{"compound": "Mn2PdPt", "space_group": "I4/mmm, tetragonal", "method": "r²SCAN", "ε″ (interband, 0.5 eV)": 0.99, "ε″ (interband, 0.75 eV)": 5.6, "ε″ (interband, 1 eV)": 16, "ε″ (interband, 1.25 eV)": 29, "ε″ (interband, 1.5 eV)": 44, "ε″ (interband, 2 eV)": 52}
{"compound": "Zn3Zr", "space_group": "P6_3/mmc, hexagonal", "method": "r²SCAN", "ε″ (interband, 3 eV)": 16, "ε″ (interband, 5 eV)": 12}
{"compound": "Sr2ZnPtO6", "space_group": "R-3", "method": "r²SCAN", "ε″ (interband, 0.5 eV)": 6.6, "ε″ (interband, 0.75 eV)": 6.1, "ε″ (interband, 1 eV)": 5.5, "ε″ (interband, 1.25 eV)": 4.2, "ε″ (interband, 1.5 eV)": 4.2, "ε″ (interband, 2 eV)": 2.7}
{"compound": "AgZn3", "space_group": "Pmmn", "method": "r²SCAN", "ε″ (interband, 3 eV)": 16, "ε″ (interband, 5 eV)": 2.2}
{"compound": "Mg3Zn2Ga4", "space_group": "C2/m", "method": "r²SCAN", "ε″ (interband, 3 eV)": 16, "ε″ (interband, 5 eV)": 3.0}
{"compound": "Ba6FGa2N", "space_group": "Fm-3m, cubic", "method": "r2SCAN+rVV10", "ε″ (interband, 3 eV)": 7.0, "ε″ (interband, 5 eV)": 3.9}
{"compound": "Hf2NbTe", "space_group": "P4/mmm, tetragonal", "method": "r²SCAN", "ε″ (interband, 3 eV)": 15, "ε″ (interband, 5 eV)": 12}
{"compound": "InS4SnZn", "space_group": "Imma, orthorhombic", "method": "r²SCAN", "ε″ (interband, 0.5 eV)": 0.20, "ε″ (interband, 0.75 eV)": 0.01, "ε″ (interband, 1 eV)": 0.15, "ε″ (interband, 1.25 eV)": 0.86, "ε″ (interband, 1.5 eV)": 1.2, "ε″ (interband, 2 eV)": 0.88}